Calculated properties

crystal, system, theory, remark, C-I distance in the transition state (breaking bond) [Å], magnitude of the transition state's imaginary frequency (rigid slab) [cm-1], net Bader charge on the adsorbate in the transition state [e], zero-point correction to the forward barrier [eV]
decomposition of surface-bound CH3CH2I to surface-bound C2H5 and I on Ir(111) with 7.8 coadsorbed CO per nm², 1.03 nm² cell, rev-vdW-DF2, "the barrier may be too high, as the path starts above the reactants' lowest state; the layer rearranges into a higher form than its reference, and a lower one may exist; further bonds break past the saddle", 2.96, 164, 0.30, -0.17